r2SCAN+rVV10 run on α-cristobalite SiO2(101) surface with a single-silanol density of 4.9 nm⁻², reaction O-VOCl2* + H2O → O-VOCl(OH)* + HCl (co-reactant's ligand exchange; following O-H* + VOCl3 → O-VOCl2* + HCl; the grafted V is bonded to one O of the surface), cell cross-section 1.63 nm² parallel to the surface finished: Bader charge of the reacting V atom at the transition state = 2.21 e, Bader charge of the reacting Cl atom at the transition state = -0.60 e